{"formula": "ordered Zn2Ta0.5Nb0.5N3", "sg": "C2", "xc": "GGA-PBEsol", "remark": "doubtful", "hole eff. mass (directional harmonic avg.) [m0]": 0.683}
{"formula": "chalcopyrite CuGaTe2", "sg": "I-42d", "case": "+1.5% uniaxial strain along [001]", "xc": "r²SCAN", "strain energy Es [meV atom⁻¹]": 0.958, "longitudinal stress in uniaxial tension (+) or compression (−) [GPa]": 0.758}
{"formula": "Cd3BeSe2Te2", "sg": "Pmm2", "case": "in the unit cell of BeHg3Se2Te2", "xc": "PET-OMat-S+D3(BJ) (machine-learned potential)", "remark": "without LO-TO splitting", "ω_max(Γ) [cm⁻¹]": 441}
{"formula": "SnCdCu2S2Se2", "sg": "C2", "case": "+1.5% (001) biaxial strain, out-of-plane dimension fixed", "xc": "M06-2X", "theoretical bandgap energy [eV]": 3.58}
{"formula": "Ni2Ir2V", "sg": "C2/m", "xc": "optB88-vdW", "formation energy [eV/atom]": -0.26}
{"formula": "In3GaN2SbP", "sg": "Cm", "xc": "GGA-PBEsol", "remark": "without LO-TO splitting", "ω_max(Γ) [cm⁻¹]": 529}
{"formula": "ordered Cs0.5K0.25Rb0.25CaSb", "sg": "I4mm", "case": "uniaxially strained by -1.5% along [100], zero transverse strain", "xc": "vdW-DF-cx", "theoretical Eg^dir [eV]": 1.611}
{"formula": "ScMgNS", "sg": "P4/mmm", "xc": "r²SCAN", "remark": "without LO-TO splitting", "ω_max(Γ) [cm⁻¹]": 465}
{"formula": "ordered In0.5Al0.25Ga0.25Se", "sg": "I-42m", "xc": "WC", "atomic volume [A^3/atom]": 25.3}
{"formula": "RuNiCaSi2", "sg": "I-4m2", "case": "in the unit cell of CaPdRuSi2", "xc": "HSE06", "theoretical bandgap energy [eV]": 0.00}
{"formula": "HgPtF6", "sg": "R-3", "xc": "HSE06", "theoretical Eg^dir [eV]": 3.856}
{"formula": "AgCuYCa", "sg": "F-43m", "xc": "r²SCAN", "D(E) averaged from about 0.2 eV below to about 0.2 eV above EF [states/eV per atom]": 0.692, "mean Fermi speed [10⁵ m/s]": 5.659, "polarization-averaged intraband plasma energy [eV]": 5.607, "product of resistivity and electron mean free path, averaged over directions [10⁻¹⁶ Ω m²]": 9.653}
{"formula": "Te2Se", "sg": "R3m", "case": "(0001)-plane biaxial strain: -2.4%", "xc": "r2SCAN+D3(BJ)", "atomic volume [A^3/atom]": 29.9}
{"formula": "ordered Cd0.25Zn0.75Te0.5S0.5", "sg": "Amm2", "xc": "PET-MAD-S 1.6 (machine-learned potential)", "isotropic shear modulus μ (Hill approximation) [GPa]": 23.55, "E_Hill [GPa]": 61.72, "highest Γ-point phonon frequency of the simulation cell [cm⁻¹]": 277.7, "energy relative to the composition-weighted average of CdZn3S4 and CdZn3Te4 in their Amm2 forms [meV atom⁻¹]": 54.26, "polycrystalline Poisson's ratio ν (Hill average)": 0.311, "longitudinal acoustic velocity (polycrystalline average) [km s⁻¹]": 4.079}
{"formula": "Ti2NbN3", "sg": "I4/mmm", "xc": "SOGGA", "atomic volume [A^3/atom]": 9.7}
{"formula": "Mg4KP3", "sg": "R-3m", "xc": "r2SCAN+D3(BJ)", "electron band mass [m0]": 0.37}